Computed values

[RPBE//rev-vdW-DF2] NH3 adsorbed on Ru(0001) precovered with 1.3 dmbd per nm², 1.59 nm² cell, dmbd: 2,3-dimethylbutadiene (remark: the same calculation in rev-vdW-DF2 missed its lab check on clean surfaces; the clean surface's cell may differ in width): ΔΔE_ads vs. clean surface (positive = weaker binding) = 0.16 eV